compound, symmetry, functional, B_0 [GPa], measured
MnIrO4, I41md, r2SCAN+rVV10, 277, -
monoclinic Ga4Al2O9, "C2/m, #12", r2SCAN+rVV10, 193, -
monoclinic ordered Bi2Te2.5Se0.5, "C2/m, #12", r2SCAN+rVV10, 31, -
orthorhombic VB, "Pnma, #62", DFT (r2SCAN), 287, -
tetragonal HfRhCu2, "P4/mmm, #123", DFT (r2SCAN), 176, -
Rb3TlAu6Se5, P31m, r2SCAN+rVV10, 17, -
LiAlTe2, I-42d, r2SCAN+rVV10, 32, -
orthorhombic LiMgN, -, DFT (r2SCAN), 104, -
monoclinic Hf2Zr3N4, "C2/m, #12", r2SCAN+rVV10, 230, -
hexagonal HoRhIn, "P-62m, #189", DFT-PBEsol, 113, -
Nb5S2, I4/mmm, DFT (r2SCAN), 83, -
Gd2GaSn, Amm2, DFT (r2SCAN), 69, -
orthorhombic ThW2SiC, "Cmcm, #63", DFT (r2SCAN), 210, -
tetragonal ZnNiGeO4, "P4122, #91", r2SCAN+U, 201, -
GaAl3P4, P-43m, DFT (r2SCAN), 90, -
trigonal Hf3MnFe8, "P3m1, #156", DFT (r2SCAN), 155, -
trigonal CaHfTeO6, "P312, #149", DFT (r2SCAN), 105, -
K2MgGeTe4, I-42m, r2SCAN+rVV10, 22, -
cubic Os, "Fm-3m, #225", DFT (r2SCAN), 421, "Os (hcp, P63/mmc): bulk modulus = 375 GPa (298 K, adiabatic)"
tetragonal InO, "I4/mmm, #139", DFT (r2SCAN), 96, -
Li3FeCr2O6, C2/m, DFT (r2SCAN), 136, -
YCo6P4, P-6m2, DFT (r2SCAN), 200, -
CeNiC2, Amm2, DFT (r2SCAN), 140, -
K2TlGdI6, C2, DFT (r2SCAN), 7, -